1. Nb$_5$MoN$_6$ (space group P$\bar{6}$m2, no. 187): PET-MAD-S 1.6 (machine-learned potential) ΔH$_f$ -1.14 eV/atom
2. HfZrCN (space group P4/mmm, no. 123), neutral missing zirconium atom, 32-atom cell: PBEsol mean density of states in a window of roughly ±0.4 eV centred on E$_F$ 0.196 states/eV per atom
3. AuCd-type MoIr, (100) facet, 8.9 Å film: PBE WF 4.83 eV
4. TaV$_2$Co$_6$Ni$_3$ (space group R$\bar{3}$m, no. 166): r2SCAN (remark: doubtful) density ρ 9.979 g/cc, avg. NN distance r$_{NN}$ 2.460 Å, lattice constant a 5.036 Å, c 18.46 Å, mean bond length at the V site for 12-fold coordination 2.521 Å, mean bond length at the Ta site for 12-fold coordination 2.542 Å
5. Al$_5$P$_4$As (space group Imm2, no. 44), (100) facet, 7.8 Å film: PBEsol ionization energy 5.70 eV
6. TiN, (001) facet, 14.7 Å film: PBE WF 2.69 eV [experimental value: TiN (Fm-3m): work function 3.75 eV]
7. Ca2InN (space group Cmcm): PBE mean density of states in a window of roughly ±0.4 eV centred on E$_F$ 0.281 states/eV per atom
8. NbNiAl2 (space group I-4m2), (100) surface, 5.7 Å film: r2SCAN WF 4.27 eV
9. AlSe (space group C2/m, no. 12), 2D sheet, 2 layers: r2SCAN+D3(BJ) avg. NN distance r$_{NN}$ 2.448 Å, geometric thickness (center to center of the outermost atoms) 8.837 Å, average spacing between neighboring layers 5.667 Å
10. Cd$_2$Zn$_2$SeTe$_3$ (space group R3m, no. 160), (11$\bar{2}$0) facet, 8.9 Å film: PBE EA 3.94 eV
11. Hf$_2$ZrAl (space group Pmm2, no. 25): WC mean density of states in a window of roughly ±0.4 eV centred on E$_F$ 0.917 states/eV per atom
12. Ti$_3$Co$_4$Al$_5$ (space group Pm, no. 6), magnesium-for-titanium substitution (site 3 of 3), 1 in 6: PET-OMat-S (machine-learned potential) substitution energy E$_{sub}$ 1.14 eV